DFT results

When Hf3GeO8 (Cm) is calculated with HSEsol, the calculated E_gap is 4.61 eV.